DFT results

DFT-PBE run on MnNi3Ge2 (space group Pnma) finished: largest spin moment on one atom = 3.140 μB
AM05+U run on MnSe (space group R-3m) finished: largest spin moment on one atom = 4.466 μB
DFT (r2SCAN) run on CoSn2P2O10 (space group P2_1/c) finished: largest spin moment on one atom = 2.710 μB
DFT (LDA) run on KNaMnF4 (space group Amm2) finished: largest spin moment on one atom = 4.768 μB
hybrid DFT (HSE06) run on Mn2Se3 (space group R-3) finished: largest spin moment on one atom = 3.797 μB
DFT-PBEsol run on VBr3, 2D sheet, biaxially strained in plane by +1% finished: largest spin moment on one atom = 1.841 μB
DFT-PBE run on CeVO4 (space group I41/amd), +1.6% biaxial strain in the (100) plane, other dimensions held finished: largest spin moment on one atom = 0.809 μB, energy relative to the unstrained cell = 5.895 meV/atom, mean in-plane stress, positive in tension = 4.248 GPa
DFT-PBE run on Ta4NiSi (space group P4/mcc) finished: largest spin moment on one atom = 0.000 μB
DFT (LDA) run on VCl3 (space group R-3), +1% biaxial strain in the (0001) plane (remark: not the ground state) finished: largest spin moment on one atom = 1.718 μB
DFT (r2SCAN) run on NaAlMnO4 (space group P6_222) finished: largest spin moment on one atom = 2.780 μB
hybrid DFT (HSE06) run on NiCl2, 2D sheet, lattice parameters set to ZnCl2 values finished: largest spin moment on one atom = 1.633 μB
PBE+U run on Ag3V2CrO6 (space group C2/m) finished: largest spin moment on one atom = 2.940 μB
PBE+U run on Bi2Cr2Mn2O9 (space group Pbam) finished: largest spin moment on one atom = 4.520 μB
LDA+U run on CdMnTi2O6 (space group R3), biaxially strained by -0.75% in the (0001) plane finished: largest spin moment on one atom = 4.562 μB
PBE+U run on Rb2KFeF6 (space group Fm-3m) finished: largest spin moment on one atom = 4.420 μB
hybrid DFT (HSE06) run on CrMnO4 (space group Cmmm) finished: largest spin moment on one atom = 2.870 μB